* SrPtSi3 (I4mm), (110) surface: r2SCAN meta-GGA electron work function 3.87 eV
* NaV3O7 (001) surface (Pmmn, No. 59): r2SCAN meta-GGA electron work function 4.14 eV